We ran DFT-PBE on GaTlSe2 (No. 23) (+3% uniaxial strain along [010]) and found that its d_max from Ga to its first coordination shell is 4.076 Å and its mean transverse strain ε_trans is -0.872 %.

Measurements on unstrained Fe0.625Ni0.375 (alloy) find a saturation moment per atom of 1.914 μB (2 K, mean moment, mainly fcc). We ran DFT-PBEsol on Ni3Fe5 (No. 5) (-3% uniaxial strain along [010]) and found that its magnetic moment per atom is 1.8 μ_B/atom.

When Ni2NdP4 (No. 70) is calculated with DFT-PBE, the lattice parameter along the a axis is 5.158 Å, the cell length b is 9.291 Å and the unit cell dimension c is 19.22 Å.

We ran PET-MAD-S 1.6+D3(BJ) (machine-learned potential) on Zn2Hg3BeTe6 (No. 8) (remark: without LO-TO splitting) and found that its highest phonon wavenumber at q = 0 (without LO–TO splitting) is 427 1/cm.

When AlGaCu2O4 (No. 164) (-1% biaxial strain in the (0001) plane) is calculated with DFT-PBEsol, the lattice parameter along the a axis is 2.882 Å, the unit cell dimension c is 11.41 Å, the volumetric mass density is 5.820 g/cc, the mean nearest-neighbor separation is 1.874 Å, the shortest Cu–neighbor distance in the first coordination shell is 1.849 Å and the d_max from Cu to its first coordination shell is 1.854 Å.

We ran DFT-PBE on ordered ZnTe0.5Se0.5 (No. 115) (+1% biaxial strain in the (100) plane) (remark: without LO-TO splitting) and found that its highest phonon wavenumber at q = 0 (without LO–TO splitting) is 179 1/cm.

When ordered W0.25Mo0.75Te2 (No. 187) (+1% uniaxial strain along [1-100]) is calculated with rVV10, the cell volume per atom is 27 Å³/atom.

When ordered Cd0.25Zn0.75O (No. 156) (+0.75% biaxial strain in the (0001) plane) is calculated with DFT-PBEsol, the cell volume per atom is 13 Å³/atom.